{"compound": "isolated neutral Si–Br diatomic system", "system": "lowest electronic state found, relative to the separate atoms", "method": "scalar-relativistic Hartree-Fock", "remark": "not checked against measurements", "pair potential V(r) at r = 0.5 Å [eV]": 1014.0, "pair potential V(r) at r = 0.6 Å [eV]": 574.9, "pair potential V(r) at r = 0.7 Å [eV]": 337.2, "pair potential V(r) at r = 0.8 Å [eV]": 211.2, "pair potential V(r) at r = 0.9 Å [eV]": 139.5, "pair potential V(r) at r = 1 Å [eV]": 94.77}
{"compound": "isolated neutral H–Sb diatomic system", "system": "lowest electronic state found, relative to the separate atoms", "method": "scalar-relativistic PBE0", "remark": "not checked against measurements", "pair potential V(r) at r = 0.05 Å [eV]": 9520.4, "pair potential V(r) at r = 0.07 Å [eV]": 5942.9, "pair potential V(r) at r = 0.1 Å [eV]": 3450.9, "pair potential V(r) at r = 0.125 Å [eV]": 2385.8, "pair potential V(r) at r = 0.15 Å [eV]": 1740.0, "pair potential V(r) at r = 0.2 Å [eV]": 1037.5}
{"compound": "isolated neutral Ca–Cr diatomic system", "system": "lowest electronic state found, relative to the separate atoms", "method": "scalar-relativistic Hartree-Fock", "remark": "not checked against measurements", "pair potential V(r) at r = 0.2 Å [eV]": 9166.7, "pair potential V(r) at r = 0.25 Å [eV]": 5737.1, "pair potential V(r) at r = 0.3 Å [eV]": 3751.2, "pair potential V(r) at r = 0.35 Å [eV]": 2523.9, "pair potential V(r) at r = 0.4 Å [eV]": 1755.6, "pair potential V(r) at r = 0.45 Å [eV]": 1266.4}
{"compound": "isolated neutral C–Zr diatomic system", "system": "lowest electronic state found, relative to the separate atoms", "method": "scalar-relativistic CCSD(T)", "remark": "not checked against measurements", "pair potential V(r) at r = 1 Å [eV]": 35.73, "pair potential V(r) at r = 1.1 Å [eV]": 18.63, "pair potential V(r) at r = 1.2 Å [eV]": 8.545, "pair potential V(r) at r = 1.3 Å [eV]": 2.518, "pair potential V(r) at r = 1.4 Å [eV]": -1.067, "pair potential V(r) at r = 1.5 Å [eV]": -3.066}
{"compound": "isolated neutral Ba–Re diatomic system", "system": "lowest electronic state found, relative to the separate atoms", "method": "scalar-relativistic r²SCAN", "remark": "not checked against measurements; lacks spin-orbit coupling, which matters here", "pair potential V(r) at r = 1.2 Å [eV]": 130.5, "pair potential V(r) at r = 1.3 Å [eV]": 83.67, "pair potential V(r) at r = 1.4 Å [eV]": 53.41, "pair potential V(r) at r = 1.5 Å [eV]": 33.34, "pair potential V(r) at r = 1.6 Å [eV]": 20.32, "pair potential V(r) at r = 1.8 Å [eV]": 6.612}
{"compound": "isolated neutral Pd–Pt diatomic system", "system": "lowest electronic state found, relative to the separate atoms", "method": "scalar-relativistic LDA", "remark": "not checked against measurements; lacks spin-orbit coupling, which matters here", "pair potential V(r) at r = 1.1 Å [eV]": 162.3, "pair potential V(r) at r = 1.2 Å [eV]": 102.4, "pair potential V(r) at r = 1.3 Å [eV]": 63.80, "pair potential V(r) at r = 1.4 Å [eV]": 39.08, "pair potential V(r) at r = 1.5 Å [eV]": 23.14, "pair potential V(r) at r = 1.6 Å [eV]": 12.89}
{"compound": "isolated neutral B–Mg diatomic system", "system": "lowest electronic state found, relative to the separate atoms", "method": "scalar-relativistic r²SCAN", "remark": "not checked against measurements", "pair potential V(r) at r = 0.07 Å [eV]": 7903.3, "pair potential V(r) at r = 0.1 Å [eV]": 4722.7, "pair potential V(r) at r = 0.125 Å [eV]": 3321.1, "pair potential V(r) at r = 0.15 Å [eV]": 2444.9, "pair potential V(r) at r = 0.2 Å [eV]": 1467.9, "pair potential V(r) at r = 0.25 Å [eV]": 980.2}
{"compound": "an isolated pair of neutral Cs and Hf atoms", "system": "lowest electronic state found, relative to the separate atoms", "method": "scalar-relativistic LDA", "remark": "not checked against measurements; lacks spin-orbit coupling, which matters here", "pair potential V(r) at r = 2 Å [eV]": 5.745, "pair potential V(r) at r = 2.2 Å [eV]": 2.208, "pair potential V(r) at r = 2.4 Å [eV]": 0.574, "pair potential V(r) at r = 2.6 Å [eV]": -0.202, "pair potential V(r) at r = 2.8 Å [eV]": -0.587, "pair potential V(r) at r = 3 Å [eV]": -0.767}
{"compound": "isolated neutral Be–Pb diatomic system", "system": "lowest electronic state found, relative to the separate atoms", "method": "scalar-relativistic CCSD(T)", "remark": "not checked against measurements; lacks spin-orbit coupling, which matters here", "pair potential V(r) at r = 1.4 Å [eV]": 11.26, "pair potential V(r) at r = 1.5 Å [eV]": 7.477, "pair potential V(r) at r = 1.6 Å [eV]": 4.687, "pair potential V(r) at r = 1.8 Å [eV]": 1.418, "pair potential V(r) at r = 2 Å [eV]": -0.128}
{"compound": "isolated neutral Cl–Tc diatomic system", "system": "lowest electronic state found, relative to the separate atoms", "method": "scalar-relativistic LDA", "remark": "not checked against measurements", "pair potential V(r) at r = 0.6 Å [eV]": 761.2, "pair potential V(r) at r = 0.7 Å [eV]": 463.0, "pair potential V(r) at r = 0.8 Å [eV]": 286.7, "pair potential V(r) at r = 0.9 Å [eV]": 173.7, "pair potential V(r) at r = 1 Å [eV]": 105.7, "pair potential V(r) at r = 1.1 Å [eV]": 65.73}
{"compound": "isolated neutral Cu–Pt diatomic system", "system": "lowest electronic state found, relative to the separate atoms", "method": "scalar-relativistic MP2", "remark": "not checked against measurements; lacks spin-orbit coupling, which matters here", "pair potential V(r) at r = 1 Å [eV]": 163.2, "pair potential V(r) at r = 1.1 Å [eV]": 100.6, "pair potential V(r) at r = 1.2 Å [eV]": 62.30, "pair potential V(r) at r = 1.5 Å [eV]": 13.01, "pair potential V(r) at r = 1.6 Å [eV]": 6.808, "pair potential V(r) at r = 1.8 Å [eV]": 0.504}
{"compound": "an isolated pair of neutral K and Mo atoms", "system": "lowest electronic state found, relative to the separate atoms", "method": "scalar-relativistic ωB97M-V", "remark": "not checked against measurements", "pair potential V(r) at r = 2 Å [eV]": 2.887, "pair potential V(r) at r = 2.2 Å [eV]": 1.322, "pair potential V(r) at r = 2.4 Å [eV]": 0.377, "pair potential V(r) at r = 2.6 Å [eV]": -0.223, "pair potential V(r) at r = 2.8 Å [eV]": -0.589, "pair potential V(r) at r = 3 Å [eV]": -0.786}
{"compound": "isolated neutral B–Zn diatomic system", "system": "lowest electronic state found, relative to the separate atoms", "method": "scalar-relativistic PBE0", "remark": "not checked against measurements", "pair potential V(r) at r = 0.1 Å [eV]": 10545.9, "pair potential V(r) at r = 0.125 Å [eV]": 7328.1, "pair potential V(r) at r = 0.15 Å [eV]": 5313.4, "pair potential V(r) at r = 0.2 Å [eV]": 3018.4, "pair potential V(r) at r = 0.25 Å [eV]": 1856.8, "pair potential V(r) at r = 0.3 Å [eV]": 1223.0}
{"compound": "an isolated pair of neutral Zr and Rh atoms", "system": "lowest electronic state found, relative to the separate atoms", "method": "scalar-relativistic CCSD(T)", "remark": "not checked against measurements; less sure, as one determinant describes the pair poorly", "pair potential V(r) at r = 2 Å [eV]": -4.926}
{"compound": "isolated neutral Rh–Sb diatomic system", "system": "lowest electronic state found, relative to the separate atoms", "method": "scalar-relativistic Hartree-Fock", "remark": "not checked against measurements", "pair potential V(r) at r = 1.4 Å [eV]": 48.89, "pair potential V(r) at r = 1.5 Å [eV]": 32.04, "pair potential V(r) at r = 1.6 Å [eV]": 20.94, "pair potential V(r) at r = 1.8 Å [eV]": 8.584, "pair potential V(r) at r = 2 Å [eV]": 3.396, "pair potential V(r) at r = 2.2 Å [eV]": 1.071}
{"compound": "isolated neutral He–Na diatomic system", "system": "lowest electronic state found, relative to the separate atoms", "method": "scalar-relativistic ωB97M-V", "remark": "not checked against measurements", "pair potential V(r) at r = 2 Å [eV]": 0.358, "pair potential V(r) at r = 2.2 Å [eV]": 0.257, "pair potential V(r) at r = 2.4 Å [eV]": 0.193, "pair potential V(r) at r = 2.6 Å [eV]": 0.147, "pair potential V(r) at r = 2.8 Å [eV]": 0.112, "pair potential V(r) at r = 3 Å [eV]": 0.083}
{"compound": "isolated neutral Ni–Br diatomic system", "system": "lowest electronic state found, relative to the separate atoms", "method": "scalar-relativistic CCSD(T)", "remark": "not checked against measurements", "pair potential V(r) at r = 0.9 Å [eV]": 167.1, "pair potential V(r) at r = 1 Å [eV]": 99.05, "pair potential V(r) at r = 1.1 Å [eV]": 60.50, "pair potential V(r) at r = 1.2 Å [eV]": 36.80, "pair potential V(r) at r = 1.3 Å [eV]": 21.98, "pair potential V(r) at r = 1.4 Å [eV]": 12.50}
{"compound": "an isolated pair of neutral Cd and I atoms", "system": "lowest electronic state found, relative to the separate atoms", "method": "scalar-relativistic Hartree-Fock", "remark": "not checked against measurements", "pair potential V(r) at r = 1.4 Å [eV]": 53.72, "pair potential V(r) at r = 1.5 Å [eV]": 35.95, "pair potential V(r) at r = 1.6 Å [eV]": 24.09, "pair potential V(r) at r = 1.8 Å [eV]": 10.46, "pair potential V(r) at r = 2 Å [eV]": 3.914, "pair potential V(r) at r = 2.2 Å [eV]": 0.802}
{"compound": "isolated neutral Ti–Sn diatomic system", "system": "lowest electronic state found, relative to the separate atoms", "method": "scalar-relativistic LDA", "remark": "not checked against measurements", "pair potential V(r) at r = 0.25 Å [eV]": 11194.5, "pair potential V(r) at r = 0.3 Å [eV]": 7249.8, "pair potential V(r) at r = 0.35 Å [eV]": 4881.1, "pair potential V(r) at r = 0.4 Å [eV]": 3416.9, "pair potential V(r) at r = 0.45 Å [eV]": 2471.8, "pair potential V(r) at r = 0.5 Å [eV]": 1840.0}
{"compound": "an isolated pair of neutral N and O atoms", "system": "lowest electronic state found, relative to the separate atoms", "method": "scalar-relativistic PBE0", "remark": "not checked against measurements", "pair potential V(r) at r = 0.25 Å [eV]": 865.7, "pair potential V(r) at r = 0.3 Å [eV]": 600.0, "pair potential V(r) at r = 0.35 Å [eV]": 428.0, "pair potential V(r) at r = 0.4 Å [eV]": 303.2, "pair potential V(r) at r = 0.45 Å [eV]": 212.5, "pair potential V(r) at r = 0.5 Å [eV]": 147.3}
{"compound": "an isolated pair of neutral Mg and Y atoms", "system": "lowest electronic state found, relative to the separate atoms", "method": "scalar-relativistic r²SCAN", "remark": "not checked against measurements", "pair potential V(r) at r = 0.5 Å [eV]": 974.0, "pair potential V(r) at r = 0.6 Å [eV]": 550.5, "pair potential V(r) at r = 0.7 Å [eV]": 326.1, "pair potential V(r) at r = 0.8 Å [eV]": 207.2, "pair potential V(r) at r = 0.9 Å [eV]": 139.9, "pair potential V(r) at r = 1 Å [eV]": 97.74}
{"compound": "isolated neutral V–Cr diatomic system", "system": "lowest electronic state found, relative to the separate atoms", "method": "scalar-relativistic Hartree-Fock", "remark": "not checked against measurements", "pair potential V(r) at r = 0.2 Å [eV]": 10337.0, "pair potential V(r) at r = 0.25 Å [eV]": 6385.1, "pair potential V(r) at r = 0.3 Å [eV]": 4090.6, "pair potential V(r) at r = 0.35 Å [eV]": 2736.7, "pair potential V(r) at r = 0.4 Å [eV]": 1913.6, "pair potential V(r) at r = 0.45 Å [eV]": 1392.8}
{"compound": "isolated neutral F–Na diatomic system", "system": "lowest electronic state found, relative to the separate atoms", "method": "scalar-relativistic MP2", "remark": "not checked against measurements", "pair potential V(r) at r = 0.4 Å [eV]": 504.9, "pair potential V(r) at r = 0.45 Å [eV]": 360.0, "pair potential V(r) at r = 0.5 Å [eV]": 261.5, "pair potential V(r) at r = 0.6 Å [eV]": 146.0, "pair potential V(r) at r = 0.7 Å [eV]": 88.49, "pair potential V(r) at r = 0.8 Å [eV]": 58.63}
{"compound": "an isolated pair of neutral Lu and Pt atoms", "system": "lowest electronic state found, relative to the separate atoms", "method": "scalar-relativistic MP2", "remark": "not checked against measurements", "pair potential V(r) at r = 0.9 Å [eV]": 463.0, "pair potential V(r) at r = 1 Å [eV]": 274.1}